First-principles data

We ran r2SCAN on SrCaSn2O6 in Pmn21 (remark: signs depend on the cell's orientation) and found that its d33 coefficient for second-harmonic generation is 0.85 pm/V, its d32 coefficient for second-harmonic generation is -0.11 pm/V and its d31 coefficient for second-harmonic generation is -0.08 pm/V.
When β-NaCaAlF6 is calculated with r2SCAN (remark: signs depend on the cell's orientation), the d11 coefficient for second-harmonic generation is 0.26 pm/V.
When the silver gold aluminum telluride AgAuAl2Te4 in I-42m, no. 121 is calculated with r2SCAN (remark: signs depend on the cell's orientation), the d14 coefficient for second-harmonic generation is -57.7 pm/V.
When the titanium niobium oxide TiNb2O7 in Cm, no. 8 is calculated with r2SCAN (remark: signs depend on the cell's orientation), the d33 coefficient for second-harmonic generation is -10.6 pm/V, the d11 coefficient for second-harmonic generation is -1.15 pm/V, the d12 coefficient for second-harmonic generation is -1.09 pm/V, the d32 coefficient for second-harmonic generation is -0.79 pm/V, the d31 coefficient for second-harmonic generation is 0.22 pm/V and the d13 coefficient for second-harmonic generation is 0.11 pm/V.